First-principles data

Crystal, Space group, System, Method, Remark, Result
NaPd3Ge2, Imma, "Pt substituting for Pd (site 2 of 2), 1 in 18", vdW-DF3-opt2, -, mean density of states in a window of roughly ±0.4 eV centred on E_F 0.263 states/eV per atom
triclinic Y₆As₂SbBi₃, P-1, "V_Y⁰ defect (next to 2 As, 3 Bi and 1 Sb), 36-atom supercell, referenced to the pure elements", DFT-HSE06, doubtful: it includes the strain energy of another functional's geometry, E_form 5.06 eV
Ta2NbHfO8, Pmmm, -, SevenNet-0 (machine-learned potential), -, atomic volume 12.3 Å3/atom
(010)-oriented monoclinic Bi₃SbTe₆ surface, P2₁/m, 8.6-Å-thick slab, DFT-HSE06, -, calculated minimum direct band gap 1.359 eV
Ba4SbTe2Cl, I4/mmm, -, MACE-MPA-0 (machine-learned potential), -, lowest zone-centre optic mode frequency (negative when imaginary) 18.52 cm^-1
(110)-oriented orthorhombic GaAlAsSb surface, Pmc2₁, 14.4-Å-thick slab, DFT-r2SCAN, -, CBM depth below vacuum 3.92 eV
tetragonal CaPtAuAl₂, P4/nmm, "Ca_Au⁰ defect, 30-atom supercell, referenced to the pure elements", DFT-HSE06, doubtful: it includes the strain energy of another functional's geometry, E_form 1.68 eV
tetragonal La₄Fe₃CoSn₄N₄, I-42m, -, MACE-MPA-0 (machine-learned potential), -, ΔH_f -0.49 eV per atom